DFT results

The (011) surface of Ag2SnTe3 in Imm2 was studied in r²SCAN+rVV10, where its surface energy equals 0.35 J m-2. Within r²SCAN+rVV10, a (0001)-oriented surface of Ge2Te3 in R-3m, rhombohedral is found to have a surface energy of 0.19 J m-2. Within r2SCAN, a (11-20)-oriented surface of KZn4Sb3O12 in R3, rhombohedral is found to have a surface energy of 1.21 J m-2. The (0001) surface of InSiS3 in R-3 was studied in r2SCAN, where its surface energy equals 0.03 J m-2. Within r2SCAN, a (010)-oriented surface of CaAg16Cd7Si8S32 in Cm, monoclinic is found to have a surface energy of 0.54 J m-2. The (11-20) surface of Y18AgCu5Si6S42 in R3 was studied in r2SCAN, where its surface energy equals 0.68 J m-2. Within r2SCAN, the (110) surface of NiRhAl2 in P4/mmm (no spin) is found to have a surface energy of 1.80 J m-2. Within r2SCAN, the (001) surface of Ta5Co in C2/m is found to have a surface energy of 2.74 J m-2. Within r²SCAN+rVV10, a (100)-oriented surface of HgIBr in Cmc21, orthorhombic is found to have a surface energy of 0.16 J m-2. Within r2SCAN, a (011)-oriented surface of Ti3PtC in Cmcm, orthorhombic is found to have a surface energy of 2.10 J m-2. A (11-21)-oriented surface of ZrTi2 in P6/mmm, hexagonal was studied in LDA, where its surface energy equals 2.19 J m-2. Within r2SCAN, a (310)-oriented surface of Mo4FeB3 in I4/mcm, tetragonal is found to have a surface energy of 3.35 J m-2.